Computed values

1. C16H12MnN8 in C2/c: r2SCAN+rVV10 electron effective mass along the b axis 3.4 m_0, conduction-band effective mass at 6° from the normal to the (001) plane 13 m_0
2. NbNi4Ga in C2/m: r2SCAN meta-GGA free-carrier plasma energy without interband screening 3.49 eV, lowest principal unscreened plasma frequency 2.55 eV, ħω of the lowest plasmon 16.21 eV, solar absorptance α_s (opaque) 42 %, daylight transmittance of a 10 nm film 16 %, width of the hyperbolic frequency range 0.00 eV
3. Cr2RhWO8 in Cmmm: r2SCAN+U E_hull 23 meV/atom, crystal density 6.91 g/cm3
4. Li2IBr·2H2O in Pmm2: r2SCAN+rVV10 shifted to the HSE06 gap long-wavelength refractive index 1.77, electronic dielectric constant 3.13, index of refraction at 589 nm 1.80, static electronic birefringence 0.076, Δn at 589 nm 0.081, Abbe number V_d 34
5. CoFeAlO4 in P41: r2SCAN+U average Bader volume of Co 8.6 Å3, average Bader volume of Fe 9.4 Å3, average Bader volume of Al 3.2 Å3, average Bader volume of O 12.2 Å3
6. Li4MnNp3Se8 in R-3m: r2SCAN meta-GGA minimum Mn–Se interatomic distance 2.80 Å, minimum Li–Se interatomic distance 2.82 Å, minimum Np–Se interatomic distance 2.88 Å
7. Ca3Pd2Ga3Ge in P-62m: r2SCAN meta-GGA absorption cross section per unit volume of a small sphere in water from 400 to 700 nm 15 μm²/μm³, absorption cross section per unit volume of a small sphere in water from 700 to 1350 nm 5.1 μm²/μm³
8. Na2Sr2Zn in I4/mmm: r2SCAN meta-GGA product of resistivity and electron mean free path along the least favourable axis 33.7 ×10⁻¹⁶ Ω m²
9. Zr3Rh5 in Cmcm: r2SCAN meta-GGA product of resistivity and electron mean free path along the least favourable axis 28.5 ×10⁻¹⁶ Ω m²
10. NiAuSi2 in P-3m1: r2SCAN meta-GGA minimum Ni–Si interatomic distance 2.30 Å, minimum Ni–Au interatomic distance 2.54 Å
11. Tl2HgCl2F2 in I4/mmm: r2SCAN+rVV10 valence-band separation E_v1 − E_v2 0.13 eV
12. TlPd2Se3 in P-3m1: HSE06 hybrid DFT calculated energy gap 0.55 eV
13. BaSrPd4Si2 in P-6m2: r2SCAN meta-GGA imaginary part of the dielectric constant due to interband transitions at 3 eV 5.7, imaginary part of the dielectric constant due to interband transitions at 5 eV 5.9
14. Co3Ge4 in C2/m: r2SCAN meta-GGA (remark: metallic, and in good metals electrons carry most of the heat) bulk-to-shear modulus ratio 1.96, longitudinal acoustic velocity 5.29 km/s, transverse elastic wave velocity v_t 2.92 km/s, average sound velocity 3.25 km/s, Debye temperature 401 K, minimal lattice thermal conductivity (k_min) 1.1 W/m-K
15. La2Ru2In in Immm: r2SCAN meta-GGA reflectivity (450 nm) 55 %, reflectivity (550 nm) 53 %, reflectivity (633 nm) 55 %, reflectivity (650 nm) 55 %
16. TlCa2BiCl8 in P2/m: r2SCAN+rVV10 m*_DOS (electrons) 3.3 m_0, effective density of states in the conduction band at 300 K 1.5e+20 per cm³, gap to the next-higher conduction band 0.25 eV, hole effective mass 1.5 m_0, density of states effective mass of holes 2.4 m_0, N_V (300 K) 9.5e+19 per cm³